Calculated properties

Within DFT-PBE, As substituting for S in rock-salt MgS (Fm-3m) (1 in 27) is found to have a M_tot per cell of 1 μ_B and a largest atomic spin magnetic moment of 0.307 μ_B.
Within DFT-PBE, a neutral missing Si atom (VSi) in stishovite (SiO2) (24-atom cell) (remark: doubtful: the moment doesn't fit the electron count, so bands are partly filled on this k-mesh) is found to have a M_tot per cell of 3.412 μ_B and a largest atomic spin magnetic moment of 0.526 μ_B.
Within RPBE, substitutional P on the S site (PS) (site 1 of 2) in monoclinic Zn3S2Se (P21, #4) (1 in 8) (remark: doubtful) is found to have a M_tot per cell of 0.285 μ_B and a largest atomic spin magnetic moment of 0.058 μ_B.
A neutral Al vacancy in AlAs (I-4m2) (under +1.5% of biaxial strain in the (001) plane, 32-atom cell) was studied in DFT-PBE (remark: doubtful: the moment doesn't fit the electron count, so bands are partly filled on this k-mesh), where its M_tot per cell equals 1.791 μ_B and its largest atomic spin magnetic moment equals 0.156 μ_B.